1. rearranged form of amorphous InGaZnO4 with OH, recoil ejection of OH from the surface, entire OH fragment knocked perpendicularly away from the surface, initially held by 1 O–Ga bond with its O atom 1.33 Å lower than the highest atom, lateral cell area 1.16 nm², 0 K: DFT (r2SCAN) (remark: not checked against measurements; a learned potential made the glass) neutral OH removal energy at frozen geometry 4.59 eV
2. Si(111), with one CH3 on each top Si atom, recoil ejection of CH3 from the surface, kick along the outward normal to the group CH3 as a whole, which has 1 C-Si bond to the surface and whose C lies 0.40 Å below the highest atom, 1.15 nm² cell at 0 K: RPBE on r2SCAN geometries (remark: the same calculation in r2SCAN missed its lab check on differences between elements' cohesive energies) neutral CH₃ removal energy at frozen geometry 3.11 eV
3. amorphous SiO2 with 2.1 OSiMe3 and 2.1 OH per nm², recoil ejection of H from the surface, 1.45 nm² slab at 0 K, outermost H launched along the outward normal, 1 bond to substrate C: DFT (r2SCAN) (remark: not checked against measurements; a learned potential made the glass) energy cost of removing a neutral hydrogen atom with all atomic positions fixed 4.80 eV
4. chlorinated monoclinic HfO2(-111), with 2.3 terminal Cl and 6.9 bridging Cl per nm², recoil ejection of Cl from the surface, kick along the outward normal to the Cl atom, which has 2 Cl-Hf bonds to the surface and lies 0.69 Å below the highest atom, 1.31 nm² cell at 0 K: r2SCAN+rVV10 on r2SCAN geometries (remark: not checked against measurements) energy cost of removing a neutral chlorine atom with all atomic positions fixed 5.54 eV
5. β-Si3N4(0001) with 6.0 NH2 and 6.0 NH per nm², then modified (added HCl: 0.7 per nm²), recoil ejection of Cl from the surface, kick along the outward normal to the Cl atom, which has no covalent bonds to the surface and is outermost, 1.50 nm² cell at 0 K: RPBE on r2SCAN geometries (remark: not checked against measurements; it's an ion on the surface but leaves neutral, so this includes moving an electron) energy cost of removing a neutral chlorine atom with all atomic positions fixed 5.05 eV
6. Ge(100)-(2×1), with one SH and one H on each dimer, and every SH on the same side of the row, recoil ejection of Ge(SH) from the surface, whole Ge(SH) group kicked along the outward surface normal, 3 Ge–Ge bonds to the surface, group's Ge atom 2.38 Å below the topmost atom, 1.28 nm² cell, 0 K: PBEsol on r2SCAN geometries (remark: the same calculation in r2SCAN missed its lab check on differences between elements' cohesive energies) neutral Ge(SH) removal energy at frozen geometry 4.96 eV
7. MoS₂ (monolayer), recoil ejection of S from the surface, kick 25° from the outward normal at a random open azimuth to the S atom, which has 3 S-Mo bonds to the surface and is outermost, 1.40 nm² cell at 0 K: RPBE on r2SCAN geometries (remark: not checked against measurements) energy cost of removing a neutral sulfur atom with all atomic positions fixed 5.38 eV
8. initially clean Cu(111) surface with F at a coverage of 9.1 × 10¹⁴ cm⁻², recoil ejection of CuF from the surface, kick along the outward normal to the group CuF as a whole with ligands that it shared with its neighbours, which has 9 Cu-Cu, 1 Cu-F and 2 F-Cu bonds to the surface and whose Cu lies 1.33 Å below the highest atom, 0.66 nm² cell at 0 K: RPBE on r2SCAN geometries (remark: the same calculation in r2SCAN missed its lab check on differences between elements' cohesive energies) neutral CuF removal energy at frozen geometry 3.07 eV
9. Si0.5Ge0.5(100)-(2×1), with one H on each dimer atom, then modified (H replaced by Cl: 6.5 per nm²), recoil ejection of Cl from the surface, 1.22 nm² slab at 0 K, outermost Cl launched along the outward normal, 1 bond to substrate Ge: DFT (r2SCAN) (remark: not checked against measurements) energy cost of removing a neutral chlorine atom with all atomic positions fixed 3.55 eV
10. initially clean W(110) surface with O at a coverage of 1.2 × 10¹⁴ cm⁻², recoil ejection of O from the surface, 0.85 nm² slab at 0 K, outermost O launched along the outward normal, 3 bonds to substrate W: PBEsol on r2SCAN geometries (remark: the same calculation in r2SCAN missed its lab check on differences between elements' cohesive energies) energy cost of removing a neutral oxygen atom with all atomic positions fixed 7.91 eV
11. initially bare TiN(100), then modified (N replaced by 2 O: 5.6 per nm²), recoil ejection of O from the surface, O atom 0.02 Å below the topmost atom, with 2 O-Ti bonds to the surface, recoil along the outward surface normal, 0.71 nm² cell, 0 K: r2SCAN+rVV10 on r2SCAN geometries (remark: not checked against measurements) energy cost of removing a neutral oxygen atom with all atomic positions fixed 8.38 eV
12. bare NbN(100), recoil ejection of N from the surface, kick along the outward normal to the N atom, which has 5 N-Nb bonds to the surface and is outermost, 0.78 nm² cell at 0 K: r2SCAN+rVV10 on r2SCAN geometries (remark: not checked against measurements) energy cost of removing a neutral nitrogen atom with all atomic positions fixed 7.31 eV